DFT results

crystal	system	method	remark	result
pristine NiSi(010) in the Pnma setting with b as the smallest lattice parameter	Cl atom (bonded to Si) of intact adsorbed SiMe2Cl2, surface coverage 0.89 nm⁻²	r2SCAN+rVV10	the thin slab distorts; the surface is metastable, as it has a lower form; at best metastable, as a reacted form is lower	Cl–Si bond length 2.06 Å; height h above the top non-H atom of the adsorbate-free slab 2.8 Å
bare monoclinic ZrO2(-111)	Cl atom (bonded to Si, and to Zr of the surface; one of 3 alike) of intact adsorbed Si2Cl6, coverage 0.75 per nm²	r2SCAN+rVV10	at best metastable, as a reacted form is lower	Cl–Si bond length 2.18 Å; d(Cl–Zr_surf) 2.70 Å; height h above the top non-H atom of the adsorbate-free slab 1.8 Å
dimerized Si(100) (2×1) with a monolayer of Cl, one on each dimer atom	Cl atom (in Cl2Si; bonded to Si; one of 2 alike) of reacted SiCl2 (turned into Cl3Si (with Cl from the slab, on Si)), surface coverage 0.85 nm⁻²	r2SCAN+rVV10	other products may be lower	Cl–Si bond length 2.03 Å; height h above the top non-H atom of the adsorbate-free slab 1.5 Å
OH/H-terminated AlN(10-10) (one OH on each top-layer Al, one H on each top-layer N)	Cl atom (in Cl5Si2; bonded to Si; one of 5 alike) of the adsorbed product of the step O-H* + Si2Cl6 → O-Si(SiCl3)Cl2* + HCl (SiCl3 = trichlorosilyl), surface coverage 1.08 nm⁻²	r2SCAN+rVV10	the surface is metastable, as it has a lower form; the product may have lower forms	Cl–Si bond length 2.06 Å; height h above the top non-H atom of the adsorbate-free slab 1.5 Å
hydroxylated α-Al2O3(0001) surface with 15.3 bridging OH groups per nm²	Cl atom (in Cl4Si2; bonded to Si; accepting an H bond from O; one of 3 alike) of the adsorbed product of the step O-H* + O-Si(SiCl3)Cl2* → (O)2Si(SiCl3)Cl* + HCl (earlier: Si2Cl6 binds at O-H and loses Cl as HCl; SiCl3 = trichlorosilyl), surface coverage 0.73 nm⁻²	r2SCAN+rVV10	the product may have lower forms	Cl–Si bond length 2.07 Å; H···acceptor distance of the hydrogen bond accepted from O 2.45 Å; height h above the top non-H atom of the adsorbate-free slab 2.9 Å
4H-SiC slab with a bare (11-20) face	Cl atom (in C2H6ClSi; bonded to Si, and to Si of the surface) of reacted SiMe3Cl (split into C2H6ClSi (on C and Si) and CH3 (on Si)), surface coverage 0.93 nm⁻²	r2SCAN+rVV10	other products may be lower	Cl–Si bond length 2.20 Å; d(Cl–Si_surf) 2.29 Å; height h above the top non-H atom of the adsorbate-free slab 1.8 Å